MgZn$_2$Cd$_3$O$_6$ in P3m1, #156 by PBE+D4 (remark: doubtful: it includes the strain energy of another functional's geometry) => enthalpy of mixing ΔH$_{mix}$ from the P3m1 end members MgZn$_5$O$_6$ and MgCd$_5$O$_6$ 28.43 meV atom⁻¹